crystal & symmetry & case & theory & remark & result \\
\hline
trigonal MoSTe & No. 156 & +1% equibiaxial strain in (0001) & PBE+rVV10L & - & computed band gap 0.00 eV \\
monoclinic Ge6PbSn & No. 6 & +2% biaxial strain in (100), no Poisson relaxation & GGA-PBE & doubtful & density of states within about 0.2 eV of the Fermi level 0.125 states/eV per atom \\